Calculated properties

1. MgAu2P (Cmcm): AM05 density of states within about 0.4 eV of the Fermi level 0.241 states/eV per atom
2. Al₄PAs₃ (P3m1): r²SCAN hole mass (harmonic mean over directions) 0.338 m_e